DFT results

Ti4IrCu (P4/mmm) was studied in PBEsol, where its lowest optical-branch frequency at the BZ center (negative for an imaginary mode) equals 97.69 1/cm.
Within r²SCAN, CrTiSi3C5 (P3m1) is found to have an effective mass of electrons of 0.66 m_e.
Within HSE06, SnSi3 (P3m1) (uniaxial ε_[0001] = -3%, ε⊥ = 0) is found to have a calculated electronic band gap of 0.5 eV.
B3N2As (P3m1) (at 8 GPa) was studied in LAK, where its V/N equals 8 Å³/atom.